Relaxed structures from a DFT study of interstitial O near the interface of Al2O3 on Si(001)

They can include metastable forms and reference structures, such as a clean host or a free molecule. Learned potentials proposed many of the starting structures, and made any amorphous part.

A periodic cell (Al54H4O94Si104, charge -2), relaxed in r2SCAN:
256
Lattice="10.8885 0 0 0 10.8885 0 0.0498 0.3116 31.9149" pbc="T T T"
O 1.515 4.289 0.019
O 4.08 7.105 0.12
Si 8.169 2.358 0.311
Si 0.337 5.378 0.538
Si 5.983 10.39 0.512
Si 5.128 5.909 0.555
Si 10.685 0.436 0.7
Si 2.585 3.208 0.714
Si 3.087 8.271 0.73
Si 7.742 8.761 0.669
O 8.586 3.834 0.803
Si 1.439 7.019 1.829
Si 6.838 1.292 1.857
Si 6.82 6.973 1.876
Si 9.502 9.7 1.913
Si 1.416 1.579 1.961
Si 4.12 4.352 2.015
Si 9.662 4.389 1.964
Si 4.313 9.685 2.033
Si 2.849 0.193 3.24
Si 5.544 2.857 3.165
Si 0.062 8.342 3.201
Si 10.872 2.882 3.319
Si 2.723 5.681 3.333
Si 8.245 5.694 3.272
Si 8.219 0.151 3.364
Si 5.549 8.277 3.396
Si 4.172 1.568 4.616
Si 6.886 4.242 4.569
Si 9.593 7.036 4.649
Si 1.438 9.71 4.575
Si 9.568 1.525 4.707
Si 1.371 4.275 4.653
Si 4.117 6.975 4.709
Si 6.886 9.667 4.73
Si 0.085 0.157 5.976
Si 5.494 0.187 6.001
Si 2.779 2.904 5.966
Si 8.205 2.913 6.004
Si 0.037 5.643 6.004
Si 5.51 5.579 5.965
Si 2.761 8.363 6
Si 8.258 8.342 6.06
Si 1.429 1.529 7.344
Si 4.141 4.25 7.336
Si 6.857 1.543 7.374
Si 9.573 4.27 7.365
Si 6.863 6.946 7.354
Si 1.416 6.993 7.368
Si 4.126 9.71 7.364
Si 9.626 9.715 7.376
Si 2.765 0.168 8.713
Si 8.248 0.182 8.705
Si 0.052 2.884 8.691
Si 5.481 2.903 8.702
Si 2.794 5.615 8.687
Si 8.22 5.617 8.722
Si 5.498 8.325 8.689
Si 0.068 8.35 8.722
Si 4.13 1.529 10.049
Si 1.42 4.251 10.04
Si 6.886 9.683 10.044
Si 9.589 1.534 10.1
Si 6.856 4.249 10.069
Si 4.152 6.959 10.074
Si 9.577 7.008 10.062
Si 1.409 9.701 10.103
Si 5.539 0.193 11.354
Si 2.751 2.861 11.384
Si 8.184 2.877 11.431
Si 0.058 5.636 11.361
Si 5.55 5.63 11.435
Si 2.772 8.308 11.41
Si 8.222 8.338 11.437
Si 0.046 0.167 11.473
Si 4.173 4.192 12.685
Si 9.546 4.315 12.697
Si 4.2 9.697 12.66
Si 1.416 1.539 12.82
Si 6.842 1.498 12.832
Si 1.391 6.951 12.779
Si 9.533 9.702 12.85
Si 6.918 6.978 12.854
Si 10.848 2.962 14.03
Si 2.829 5.533 13.982
Si 2.872 11 14.032
Si 5.459 2.869 14.149
Si 10.889 8.29 14.148
Si 5.538 8.43 14.08
Si 8.284 5.588 14.211
Si 8.159 0.17 14.266
Si 4.159 6.979 15.243
Si 1.452 4.202 15.341
Si 1.461 9.676 15.348
Si 4.106 1.479 15.539
Si 9.509 1.682 15.51
Si 6.84 4.203 15.519
Si 9.607 6.957 15.672
Si 6.774 9.69 15.698
Si 0.483 0.617 16.373
Si 2.16 2.292 16.523
Si 5.7 5.914 16.619
Si 2.681 8.136 16.595
Si 0.53 5.818 16.725
Si 7.96 2.735 17.018
Si 7.972 8.103 17.009
Si 5.598 0.433 17.054
O 1.587 7.019 17.184
O 6.849 6.911 17.314
O 6.968 1.389 17.506
H 4.902 5.372 17.739
H 0.174 0.33 17.812
O 3.59 8.728 17.789
O 2.182 2.37 18.205
O 0.425 5.048 18.185
O 8.507 8.749 18.398
O 8.283 3.338 18.469
O 5.204 0.37 18.716
Al 1.603 0.85 19.218
Al 1.066 3.622 19.199
O 1.497 10.023 19.288
Al 7.017 0.887 19.372
Al 3.717 8.273 19.439
O 8.78 0.606 19.594
O 2.505 4.671 19.569
O 5.417 7.613 19.608
O 0.349 2.051 19.681
Al 1.156 6.048 19.701
O 5.437 4.682 19.82
O 7.922 5.608 19.849
Al 8.643 9.638 19.919
Al 6.261 6.155 20.004
O 2.245 7.469 20.004
Al 7.619 3.77 20.116
O 10.687 7.205 20.079
O 6.579 2.282 20.311
Al 0.854 8.772 20.343
O 6.908 10.172 20.328
Al 4.435 0.21 20.382
O 2.887 1.05 20.467
Al 3.908 4.418 20.544
Al 9.831 1.599 20.61
O 0.284 4.677 20.552
Al 9.117 6.634 20.681
O 4.276 9.405 20.691
O 10.165 9.62 20.805
Al 6.015 8.721 20.954
O 8.071 8.101 21.08
O 9.066 3.133 21.15
O 4.129 3.028 21.609
O 6.115 6.586 21.776
O 5.212 0.723 21.914
Al 2.809 1.89 22.022
Al 5.845 2.485 22.047
O 3.408 5.484 21.982
O 10.586 0.926 22.05
O 6.924 4.038 22.053
Al 10.421 4.435 22.107
O 1.374 9.192 22.11
O 9.077 5.693 22.218
O 1.517 3.098 22.351
Al 10.646 10.023 22.507
Al 4.655 6.448 22.732
O 6.206 9.119 22.731
O 7.362 1.653 22.903
Al 2.166 4.632 22.94
Al 8.197 8.424 22.88
Al 6.661 10.916 22.896
Al 8.321 3.106 22.957
O 0.713 5.593 23.038
Al 7.216 5.561 23.082
O 9.987 8.287 23.174
O 2.171 0.892 23.314
O 3.976 7.939 23.261
O 8.341 10.194 23.261
O 10.067 3.179 23.427
Al 2.42 8.743 23.406
Al 0.436 1.833 23.473
Al 10.895 6.971 23.935
O 5.272 2.707 23.956
O 5.475 5.552 23.979
O 7.645 7.13 23.96
O 10.777 10.766 24.245
O 7.946 4.335 24.302
Al 4.974 9.157 24.269
O 2.973 4.104 24.395
O 5.718 10.809 24.489
O 1.457 7.817 24.576
Al 4.729 4.185 24.684
O 3.188 9.748 24.708
Al 9.155 10.433 24.832
Al 2.102 0.424 25.067
Al 5.036 1.397 25.071
O 1.015 2.054 25.271
O 10.239 6.15 25.348
Al 8.867 5.044 25.586
O 5.707 8.27 25.644
O 3.41 1.559 25.697
Al 7.398 7.652 25.653
O 8.568 9.005 25.709
Al 2.294 3.155 25.838
O 8.554 0.563 26.163
Al 1.982 8.414 26.204
O 1.424 10.196 26.443
O 5.841 1.975 26.546
O 4.46 4.318 26.461
O 1.842 4.912 26.509
O 7.722 6.071 26.462
O 9.903 4.211 26.785
O 3.459 7.42 26.764
Al 0.278 5.713 26.901
Al 7.345 1.348 27.124
Al 3.373 5.681 27.06
O 0.778 7.493 27.187
Al 5.183 8.098 27.419
Al 8.225 9.736 27.363
Al 4.69 2.837 27.652
O 2.702 2.887 27.744
O 7.246 8.269 27.681
Al 0.408 10.824 27.766
O 7.969 2.686 28.02
Al 9.694 2.963 27.967
O 9.927 9.694 27.972
Al 7.607 6.564 28.195
O 7.055 10.892 28.208
O 10.607 1.49 28.331
O 5.649 6.534 28.279
O 4.688 9.432 28.355
Al 10.63 8.101 28.503
O 9.415 6.864 28.58
O 0.504 5.193 28.674
O 4.415 1.345 28.776
O 3.303 5.269 28.847
O 5.575 3.778 28.89
Al 1.897 4.181 28.931
O 1.798 10.924 28.941
Al 2.687 1.532 28.963
Al 5.454 10.749 29.13
O 7.939 5.179 29.323
Al 7.257 3.573 29.415
Al 4.993 5.383 29.429
O 9.879 3.482 29.669
Al 9.806 5.377 29.66
O 1.622 2.669 29.914
O 0.587 8.573 29.875
Al 10.822 2.04 30.193
Al 1.417 9.928 30.398
O 5.677 10.852 30.849
O 7.402 2.684 30.858
O 0.401 0.408 31.046
O 5.514 5.517 31.049
O 10.363 6.01 31.169
H 8.215 8.695 31.197
H 3.445 2.889 31.543
O 2.666 9.605 31.484
O 9.745 1.941 31.851

A periodic cell (Al54H4O94Si104), relaxed in r2SCAN:
256
Lattice="10.8885 0 0 0 10.8885 0 0.0498 0.3116 31.9149" pbc="T T T"
O 1.467 4.251 0.053
O 4.042 7.085 0.09
Si 4.927 5.747 0.4
Si 8.366 2.615 0.545
Si 0.249 5.301 0.527
Si 6.029 10.459 0.488
Si 10.731 0.495 0.707
Si 2.565 3.189 0.726
Si 3.059 8.246 0.708
Si 7.846 8.894 0.697
O 6.437 6.167 0.806
Si 6.869 1.377 1.845
Si 1.388 6.981 1.814
Si 9.579 4.193 1.89
Si 9.566 9.795 1.95
Si 1.453 1.572 1.988
Si 4.062 4.352 2.044
Si 7.067 7.119 1.991
Si 4.339 9.676 1.987
Si 2.887 0.175 3.237
Si 5.543 2.889 3.169
Si 0.08 8.355 3.204
Si 0.021 2.881 3.339
Si 8.337 5.638 3.277
Si 2.694 5.694 3.347
Si 8.214 0.196 3.376
Si 5.561 8.288 3.394
Si 4.193 1.568 4.61
Si 6.894 4.263 4.568
Si 1.464 9.709 4.575
Si 9.581 1.542 4.714
Si 1.393 4.27 4.676
Si 4.121 6.982 4.695
Si 9.654 7.007 4.652
Si 6.906 9.672 4.723
Si 0.096 0.155 5.978
Si 5.519 0.188 6.009
Si 2.796 2.896 5.98
Si 8.214 2.929 6.012
Si 0.077 5.639 6.043
Si 5.515 5.591 5.969
Si 8.273 8.319 6.043
Si 2.78 8.366 6.01
Si 1.436 1.525 7.348
Si 4.158 4.248 7.34
Si 6.876 1.547 7.377
Si 9.581 4.276 7.376
Si 1.447 6.996 7.388
Si 6.87 6.951 7.356
Si 4.142 9.714 7.366
Si 9.636 9.7 7.364
Si 2.775 0.165 8.727
Si 8.261 0.172 8.711
Si 0.056 2.884 8.707
Si 5.498 2.905 8.717
Si 2.816 5.611 8.712
Si 8.225 5.616 8.739
Si 0.078 8.349 8.735
Si 5.508 8.331 8.706
Si 1.426 4.251 10.048
Si 4.139 1.532 10.054
Si 9.595 1.528 10.107
Si 6.867 4.247 10.087
Si 4.166 6.961 10.091
Si 9.586 7.005 10.072
Si 1.417 9.697 10.113
Si 6.891 9.689 10.055
Si 5.538 0.193 11.378
Si 2.76 2.864 11.403
Si 0.06 5.629 11.384
Si 2.779 8.308 11.437
Si 0.046 0.155 11.492
Si 8.194 2.872 11.457
Si 5.556 5.626 11.463
Si 8.227 8.338 11.456
Si 4.177 4.19 12.708
Si 9.555 4.305 12.723
Si 4.199 9.701 12.685
Si 1.418 1.533 12.824
Si 1.395 6.946 12.796
Si 6.844 1.495 12.851
Si 6.92 6.978 12.871
Si 9.535 9.695 12.867
Si 2.831 5.527 14.02
Si 10.852 2.95 14.071
Si 5.537 8.429 14.113
Si 2.863 10.999 14.072
Si 5.458 2.868 14.179
Si 8.282 5.578 14.243
Si 10.885 8.283 14.179
Si 8.159 0.154 14.29
Si 4.153 6.982 15.269
Si 1.452 4.198 15.375
Si 1.441 9.681 15.377
Si 9.502 1.667 15.533
Si 6.833 4.199 15.548
Si 4.104 1.479 15.569
Si 9.603 6.948 15.696
Si 6.771 9.685 15.727
Si 0.463 0.611 16.42
Si 2.163 2.288 16.579
Si 5.685 5.905 16.65
Si 2.67 8.142 16.625
Si 0.518 5.808 16.763
Si 7.972 8.098 17.034
Si 5.588 0.428 17.098
Si 7.952 2.726 17.053
O 1.574 7.018 17.172
O 6.851 6.901 17.298
O 6.959 1.382 17.515
H 0.147 0.321 17.847
H 4.886 5.363 17.765
O 3.595 8.726 17.8
O 2.193 2.35 18.243
O 0.419 5.033 18.203
O 8.514 8.747 18.404
O 8.288 3.344 18.483
O 5.185 0.364 18.735
Al 1.054 3.619 19.246
Al 1.599 0.84 19.279
O 1.489 10.015 19.27
Al 7.012 0.875 19.41
Al 3.731 8.255 19.454
O 8.773 0.601 19.6
O 2.497 4.665 19.576
O 5.433 7.609 19.584
O 0.331 2.043 19.676
Al 1.158 6.041 19.745
O 5.423 4.685 19.812
O 7.92 5.609 19.855
Al 8.639 9.629 19.938
Al 6.257 6.149 20.017
O 2.246 7.465 19.998
Al 7.621 3.772 20.147
O 10.687 7.198 20.088
O 6.575 2.286 20.311
Al 0.852 8.771 20.349
O 6.9 10.155 20.324
Al 4.424 11.075 20.416
O 2.879 1.028 20.505
Al 9.821 1.593 20.625
Al 3.904 4.415 20.554
O 0.277 4.672 20.573
Al 9.118 6.626 20.701
O 4.28 9.379 20.706
O 10.166 9.618 20.8
Al 6.025 8.691 20.971
O 8.072 8.099 21.085
O 9.067 3.128 21.161
O 4.125 3.021 21.607
O 6.098 6.611 21.77
O 5.22 0.715 21.917
O 10.601 0.916 22.039
Al 2.804 1.896 22.049
O 6.921 4.044 22.044
O 3.399 5.486 21.979
Al 5.842 2.483 22.052
Al 10.422 4.419 22.135
O 1.372 9.198 22.105
O 9.074 5.68 22.229
O 1.506 3.098 22.35
Al 10.634 10.017 22.512
Al 4.641 6.454 22.734
O 6.216 9.116 22.738
O 7.362 1.651 22.896
Al 2.158 4.632 22.941
Al 8.194 8.429 22.892
Al 6.665 10.912 22.899
Al 8.316 3.102 22.97
O 0.707 5.59 23.048
Al 7.212 5.562 23.09
O 9.985 8.286 23.167
O 8.35 10.204 23.248
O 2.175 0.885 23.327
O 3.971 7.947 23.258
O 10.06 3.157 23.444
Al 2.415 8.752 23.406
Al 0.419 1.795 23.498
O 5.281 2.704 23.938
Al 10.885 6.972 23.939
O 5.472 5.551 23.966
O 7.642 7.13 23.96
O 10.754 10.792 24.238
O 7.929 4.329 24.302
Al 4.972 9.157 24.273
O 2.979 4.094 24.379
O 5.728 10.803 24.489
O 1.446 7.826 24.568
Al 4.734 4.177 24.667
O 3.19 9.745 24.716
Al 9.136 10.467 24.835
Al 2.135 0.429 25.081
Al 5.067 1.399 25.063
O 1.027 2.034 25.279
O 10.214 6.15 25.346
Al 8.841 5.045 25.587
O 5.698 8.271 25.645
O 3.445 1.566 25.696
Al 7.389 7.662 25.652
O 8.545 9.031 25.694
Al 2.291 3.151 25.821
O 8.564 0.596 26.182
Al 1.978 8.428 26.19
O 4.441 4.312 26.437
O 7.696 6.076 26.449
O 1.427 10.21 26.438
O 5.879 1.993 26.526
O 1.789 4.896 26.456
O 3.451 7.419 26.725
O 9.843 4.204 26.8
Al 0.246 5.727 26.892
Al 3.316 5.68 26.967
Al 7.352 1.357 27.164
O 0.781 7.503 27.178
Al 5.164 8.088 27.412
Al 8.219 9.737 27.358
Al 4.691 2.812 27.612
O 2.682 2.87 27.71
O 7.245 8.272 27.672
Al 0.397 10.844 27.747
Al 9.667 2.963 27.991
O 9.926 9.705 27.959
O 7.961 2.623 28.176
Al 7.596 6.573 28.178
O 7.036 10.872 28.198
O 10.616 1.508 28.34
O 5.652 6.536 28.275
O 4.669 9.403 28.38
O 9.421 6.868 28.538
Al 10.631 8.114 28.489
O 4.405 1.327 28.743
O 0.494 5.2 28.651
O 3.257 5.266 28.728
O 5.601 3.734 28.846
Al 2.68 1.527 28.938
Al 1.879 4.167 28.86
O 1.78 10.923 28.941
Al 5.443 10.736 29.111
O 7.93 5.211 29.31
Al 4.926 5.323 29.29
Al 7.253 3.615 29.51
Al 9.797 5.392 29.619
O 9.901 3.504 29.678
O 1.647 2.684 29.904
O 0.549 8.577 29.892
Al 10.846 2.072 30.186
Al 1.388 9.935 30.391
O 5.724 10.916 30.83
O 5.084 5.239 30.961
O 0.397 0.438 31.055
O 7.535 3.16 31.142
O 10.314 5.999 31.158
H 8.308 8.705 31.265
O 2.623 9.61 31.503
H 3.437 2.859 31.582
O 9.805 2.024 31.902

A periodic cell (Al54H4O94Si104, charge +2), relaxed in r2SCAN:
256
Lattice="10.8885 0 0 0 10.8885 0 0.0498 0.3116 31.9149" pbc="T T T"
O 1.538 4.291 0.023
O 4.089 7.103 0.121
Si 8.174 2.351 0.285
Si 0.35 5.363 0.503
Si 5.136 5.898 0.523
Si 5.986 10.369 0.477
Si 7.755 8.745 0.626
Si 10.685 0.429 0.66
Si 2.608 3.192 0.67
Si 3.087 8.267 0.689
O 8.572 3.813 0.844
Si 6.834 1.277 1.828
Si 1.443 7.009 1.812
Si 6.833 6.966 1.84
Si 1.432 1.566 1.915
Si 9.672 4.382 1.949
Si 9.505 9.688 1.874
Si 4.13 4.338 1.985
Si 4.316 9.678 2.014
Si 5.554 2.848 3.137
Si 2.853 0.186 3.213
Si 0.064 8.339 3.17
Si 8.219 0.133 3.327
Si 0.023 2.869 3.292
Si 2.738 5.67 3.304
Si 8.255 5.691 3.254
Si 5.56 8.264 3.364
Si 6.889 4.237 4.537
Si 1.44 9.706 4.538
Si 4.173 1.568 4.58
Si 1.383 4.274 4.623
Si 9.596 7.038 4.619
Si 9.569 1.522 4.651
Si 4.122 6.972 4.672
Si 6.886 9.662 4.694
Si 0.085 0.15 5.949
Si 5.514 5.571 5.946
Si 5.496 0.179 5.98
Si 2.784 2.901 5.952
Si 8.215 2.906 5.977
Si 0.043 5.637 5.984
Si 8.256 8.337 6.042
Si 2.766 8.361 5.976
Si 1.417 1.532 7.308
Si 6.854 1.546 7.338
Si 4.136 4.256 7.314
Si 9.569 4.271 7.334
Si 6.855 6.949 7.327
Si 1.413 6.998 7.335
Si 4.122 9.712 7.335
Si 9.615 9.722 7.344
Si 2.759 0.167 8.703
Si 8.24 0.182 8.698
Si 0.046 2.885 8.687
Si 5.485 2.905 8.693
Si 2.791 5.618 8.683
Si 8.215 5.612 8.714
Si 5.494 8.328 8.687
Si 0.065 8.351 8.711
Si 4.119 1.539 10.023
Si 1.409 4.261 10.02
Si 9.567 7.011 10.04
Si 6.871 9.697 10.03
Si 9.571 1.543 10.081
Si 6.847 4.256 10.057
Si 4.139 6.971 10.061
Si 1.396 9.709 10.083
Si 5.521 0.2 11.367
Si 2.749 2.874 11.393
Si 8.176 2.886 11.449
Si 0.046 5.635 11.371
Si 5.534 5.63 11.45
Si 2.768 8.321 11.426
Si 8.216 8.345 11.444
Si 0.027 0.165 11.477
Si 4.165 4.195 12.699
Si 9.536 4.32 12.704
Si 4.18 9.719 12.673
Si 1.399 1.545 12.799
Si 6.82 1.512 12.831
Si 1.378 6.961 12.77
Si 6.899 6.987 12.845
Si 9.516 9.715 12.848
Si 2.815 5.541 14.021
Si 10.832 2.958 14.069
Si 5.528 8.447 14.118
Si 2.852 11.021 14.076
Si 5.446 2.882 14.202
Si 8.266 5.588 14.24
Si 10.879 8.299 14.171
Si 8.135 0.167 14.285
Si 4.16 6.981 15.252
Si 1.445 4.194 15.357
Si 1.433 9.699 15.365
Si 9.485 1.668 15.517
Si 4.089 1.492 15.58
Si 6.838 4.208 15.553
Si 9.595 6.962 15.663
Si 6.755 9.713 15.723
Si 0.433 0.605 16.439
Si 2.136 2.291 16.61
Si 2.682 8.161 16.629
Si 5.683 5.918 16.669
Si 0.52 5.822 16.753
Si 7.978 8.116 17.036
Si 5.575 0.453 17.148
Si 7.957 2.724 17.087
O 1.573 7.037 17.113
O 6.854 6.928 17.259
O 6.951 1.398 17.527
H 0.082 0.3 17.85
H 4.897 5.374 17.79
O 3.619 8.723 17.795
O 0.434 5.046 18.172
O 2.179 2.367 18.258
O 8.544 8.77 18.377
O 8.342 3.345 18.493
O 5.17 0.384 18.767
O 1.504 10.044 19.246
Al 1.608 0.866 19.317
Al 0.984 3.651 19.294
Al 7.016 0.863 19.468
Al 3.764 8.248 19.46
O 8.776 0.597 19.616
O 5.463 7.605 19.588
O 0.321 2.046 19.697
O 2.428 4.676 19.655
O 5.352 4.725 19.808
Al 1.145 6.072 19.771
O 7.923 5.586 19.874
O 2.257 7.484 19.974
Al 8.658 9.603 19.95
Al 6.26 6.13 20.065
O 10.697 7.248 20.077
Al 7.694 3.757 20.191
O 6.596 2.312 20.314
Al 0.874 8.803 20.348
O 6.918 10.12 20.302
O 0.117 4.752 20.512
Al 4.4 11.086 20.474
O 2.859 1.046 20.559
Al 3.87 4.435 20.597
Al 9.83 1.556 20.666
Al 9.173 6.559 20.725
O 4.289 9.379 20.713
O 10.194 9.652 20.798
Al 6.038 8.684 20.984
O 8.125 8.074 21.083
O 9.101 3.094 21.205
O 4.121 3.029 21.634
O 6.125 6.632 21.794
O 5.278 0.715 21.914
O 3.432 5.531 22.009
O 10.612 0.911 22.085
Al 2.707 2.006 22.05
Al 5.852 2.496 22.074
O 6.944 4.05 22.052
O 1.398 9.221 22.113
O 1.48 3.289 22.198
Al 10.523 4.371 22.167
O 9.106 5.639 22.267
Al 10.641 10.008 22.524
O 6.239 9.126 22.741
Al 4.685 6.47 22.776
O 7.392 1.661 22.912
Al 8.215 8.413 22.887
Al 6.7 10.923 22.918
Al 8.351 3.11 22.996
Al 2.192 4.703 22.974
O 0.738 5.647 23.041
Al 7.253 5.552 23.114
O 10.011 8.299 23.181
O 8.376 10.191 23.245
O 3.998 7.95 23.295
O 2.101 1.043 23.372
Al 2.45 8.77 23.414
O 10.099 3.133 23.504
Al 0.325 1.692 23.651
O 5.298 2.712 23.951
O 5.501 5.539 23.991
Al 10.915 6.998 23.964
O 7.666 7.127 23.971
O 7.961 4.324 24.327
Al 5.003 9.185 24.274
O 10.741 10.799 24.274
O 2.969 4.071 24.395
O 5.789 10.819 24.513
O 1.48 7.863 24.597
O 3.25 9.858 24.606
Al 4.736 4.177 24.691
Al 9.126 10.425 24.848
Al 2.193 0.445 25.103
Al 5.088 1.406 25.075
O 1.012 2.003 25.409
O 10.259 6.157 25.361
Al 8.881 5.055 25.599
O 3.465 1.59 25.714
Al 7.398 7.65 25.663
O 5.713 8.278 25.651
O 8.57 8.998 25.719
Al 2.298 3.153 25.867
O 8.573 0.558 26.183
Al 1.965 8.382 26.254
O 1.482 10.176 26.429
O 4.462 4.317 26.462
O 1.851 4.909 26.527
O 7.732 6.076 26.472
O 5.872 1.988 26.55
O 9.913 4.225 26.799
O 3.461 7.423 26.767
Al 0.283 5.706 26.917
Al 7.36 1.343 27.135
Al 3.387 5.684 27.064
O 0.774 7.48 27.226
Al 5.189 8.1 27.421
Al 8.239 9.731 27.378
Al 4.698 2.828 27.639
O 7.25 8.272 27.698
Al 0.424 10.84 27.71
O 2.712 2.884 27.752
O 7.986 2.679 28.026
Al 9.704 2.962 27.957
O 9.957 9.698 27.973
Al 7.609 6.567 28.202
O 7.065 10.888 28.22
O 10.626 1.495 28.322
O 5.652 6.531 28.275
O 4.677 9.421 28.367
Al 10.629 8.102 28.534
O 9.41 6.869 28.608
O 0.507 5.184 28.694
O 4.424 1.336 28.77
O 5.577 3.765 28.888
Al 1.909 4.175 28.908
O 3.308 5.271 28.852
O 1.794 10.918 28.924
Al 2.698 1.522 28.953
Al 5.456 10.744 29.104
O 7.938 5.173 29.331
Al 7.259 3.567 29.397
Al 5.001 5.37 29.407
Al 9.799 5.366 29.645
O 9.88 3.468 29.676
O 1.644 2.666 29.925
O 0.575 8.542 29.932
Al 10.845 2.033 30.143
Al 1.414 9.92 30.365
O 5.667 10.843 30.839
O 7.388 2.687 30.858
O 0.397 0.404 31.028
O 5.519 5.501 31.038
O 10.336 5.985 31.181
H 8.233 8.671 31.165
H 3.487 2.88 31.519
O 2.654 9.626 31.49
O 9.744 1.94 31.869
